First-principles data

formula & symmetry & theory & distance to the next valence band [eV] \\
\hline
BaCdPoO & #186 & r2SCAN+rVV10 & 0.00 \\
Na3VO3S & R3c & r2SCAN & 0.00 \\
RbGaH3 & Imm2 & r2SCAN & 1.00 \\
NaSrBiSe$_3$ & #11 & r2SCAN+rVV10 & 0.11 \\
Ac4PdO7 & C2/m & r2SCAN & 0.08 \\
K$_2$ReO$_3$ & #193 & r2SCAN & 0.00 \\
RbSrAs & #129 & r2SCAN+rVV10 & 0.00 \\
Ca$_3$Te$_2$Se & #164 & r2SCAN+rVV10 & 0.00 \\
NaHg$_2$TcO$_4$ & #119 & r2SCAN+rVV10 & 2.36 \\
Rb3Cd2Br7 & I4/mmm & r2SCAN+rVV10 & 0.00 \\
C$_{12}$H$_{24}$N$_6$O$_6$S$_4$ & #2 & r2SCAN+rVV10 & 0.31 \\
Rb$_2$BiInTe$_4$ & #121 & r2SCAN+rVV10 & 0.76 \\
Sr$_6$SeS$_5$ & #12 & r2SCAN+rVV10 & 0.00 \\
Zn$_3$In$_2$S$_6$ & #156 & r2SCAN+rVV10 & 0.00 \\
NaSnSbTe$_3$ & #156 & r2SCAN+rVV10 & 0.43 \\
RbAu$_3$S$_2$ & #164 & r2SCAN+rVV10 & 0.00 \\